Si, Mg substitutional, charge -1, spin 1/2, about C3v symmetry, nucleus: Si with 3 Si at 2.32 to 2.33 Å and 1 Mg at 2.66 Å, with the most spin; DD-PBE0 on HSE06 geometries; net spin on the atom (in its Voronoi cell) 0.341 electrons